With TASK, we obtain for RbMgSb [P4/nmm, tetragonal] a CBM effective mass of 0.32 m0. With r²SCAN+D3(BJ), we obtain for C10H10F6IN2P [C2/m] (-0.5% biaxial strain in the (100) plane) (remark: doubtful) a CBM effective mass of 2.42 m0. Calculations on C2H2BClF3N [P-1] (at 1.5 GPa) with mTASK (remark: doubtful) yield a CBM effective mass of 8.67 m0. With WC, we obtain for Ba2SeH2 [I4/mmm, tetragonal] ([100] axis strained by +1.6%, remaining dimensions unchanged) a CBM effective mass of 0.43 m0. With HSE06, we obtain for CaMgTi4O10 [Amm2] (+0.5% uniaxial strain along [001]) (remark: doubtful) a CBM effective mass of 1.27 m0. With LDA, we obtain for AgAuN2O6 [P2] (at 4 GPa) a CBM effective mass of 1.69 m0. With rVV10, we obtain for C9H5N [P-1] (remark: doubtful) a CBM effective mass of 2.04 m0. Calculations on barium platinate (BaPtO3) [P6322, hexagonal] with r²SCAN+D3(BJ) (remark: doubtful) yield a CBM effective mass of 1.78 m0.